DFT results

Zr2PdGa3 (space group Cm) was studied in DFT-r2SCAN, where its unscreened Drude plasma frequency ħω_p equals 3.37 eV, its lowest principal unscreened plasma frequency equals 3.05 eV, its first (lowest) plasmon energy equals 14.86 eV, its solar absorptance αs (opaque) equals 47 %, its visible transmittance T_vis at a film thickness of 10 nm equals 26 % and its width of the hyperbolic frequency range equals 0.00 eV.

C19H24Cl2N2O9 (space group P1) was studied in DFT-r2SCAN, where its r2SCAN band gap without spin-orbit coupling equals 3.01 eV.